Simulation summary

amorphous ternary oxide containing indium and zinc in a mole ratio of 2 to 1, In atom (bonded to 6 O; 3.80 Å from the defect) at interstitial H (charge -1; as H on metal; nearest metals In at 1.8 Å, In at 1.9 Å, Zn at 2.6 Å, In at 3.2 Å and Zn at 3.5 Å) / HSE06 on r²SCAN geometries (remark: such values missed their lab check, which had only other elements; a learned potential made the glass; usually not the lowest form at this charge) / ¹¹⁵In nuclear quadrupole coupling constant (C_Q) 175 MHz
amorphous ternary oxide containing indium and gallium in a mole ratio of 2 to 1, In atom (bonded to 6 O; 3.67 Å from the defect) (the higher in coupling of 2 such) at an O vacancy (charge 0; the missing O was bonded to 2 In and 1 Ga; nearest metals In at 1.6 Å, Ga at 1.7 Å, In at 2.6 Å, In at 3.3 Å and In at 3.6 Å) / HSE06 on r²SCAN geometries (remark: such values missed their lab check, which had only other elements; a learned potential made the glass) / ¹¹⁵In nuclear quadrupole coupling constant (C_Q) 443 MHz